DFT results

## WGeSi, (110) film, about 9 Å thick, with Sn for the outermost Ge
PBE results
mean distance to the nearest neighbour: 2.614 Å
height between the outermost atoms: 8.784 Å
distance from a replaced site to the nearest atom of the rest of the film: 2.820 Å

## Ga3AsSb2 (P3m1), (11-20) surface, 8.6 Å film
PBE results
mean distance to the nearest neighbour: 2.580 Å
distance between the film's outermost nuclei: 7.242 Å
shortest distance between two atoms: 2.469 Å

## CuGaAsCl (Cc)
PET-OMAD-S (machine-learned potential) results
formation energy: -0.2 eV/atom

## vacancy-ordered double perovskite cesium chlorostannate (110) surface (Fm-3m), 14.6 Å film
HSE06@PBE results
ionization potential: 8.2 eV

## rock-salt cadmium monoxide, N(O), 1 in 16
PBE results
remark: doubtful
substitution energy: 4.5 eV

## BiAlS3 (P3m1), ultrathin sheet, 3 layers
PBE+D4 results
remark: doubtful
electron affinity: 3.7 eV

## Zr2Zn (100) surface (I4/mmm), 6.6 Å film
r2SCAN results
density of states within about 0.2 eV of the Fermi level: 1.387 states/eV per atom

## rock-salt LaP (Fm-3m), (001) surface, 12.0 Å film
LDA+SOC results
remark: doubtful: it includes the strain energy of another functional's geometry
surface energy: 0.8 J/m2

## In2AlP3 (I-4m2)
PW91 results
remark: doubtful: it includes the strain energy of another functional's geometry
formation energy: -0.4 eV/atom

## SnMoS4 (P-6m2), Se(S) (next to 3 Mo), 1 in 16
vdW-DF2 results
calculated gap between filled and empty levels: 0.033 eV

## In2Ga3As5 (Imm2)
MACE-MPA-0 (machine-learned potential) results
bulk modulus: 56 GPa

## MoIr (R-3m), C(i)^×, 32-atom cell
PBE results
density of states within about 0.4 eV of the Fermi level: 0.822 states/eV per atom

## CoAuSi4 (C2/m), Si(Au)^×, under -0.8% of biaxial strain in the (10-10) plane (on the ordered crystal's own axes), 24-atom cell, from the pure elements
PBEsol results
remark: doubtful: it includes the strain energy of another functional's geometry
formation energy: 0.4 eV

## Zn2STe (P3m1), (11-20) surface, 8.1 Å film
PBE+D3 results
electron affinity: 3.4 eV

## Ti2Mo2CN (I-4m2)
PBEsol results
lattice constant a: 4.200 Å
lattice constant c: 8.423 Å

## TaNbP4 (Cm), P(Ta)^×, 36-atom cell, from the pure elements
TPSS results
remark: doubtful: it includes the strain energy of another functional's geometry
formation energy: 4.4 eV